Simulation summary

We ran DFT-PBEsol on Cs2Ni2Cu4P5(001) surface in #139 (non-spin-polarized) and found that its specific surface energy is 0.33 J m-2.
When ScHfSb(001) surface in #129 is calculated with DFT-r2SCAN, the specific surface energy is 0.81 J m-2.
We ran r2SCAN+rVV10 on MgInAlTe4(102) surface in #82 and found that its specific surface energy is 0.54 J m-2.
We ran r2SCAN+D4 on the (102) surface of ScTe3 in P21/m (remark: perhaps lowered by a distortion) and found that its specific surface energy is 0.20 J m-2.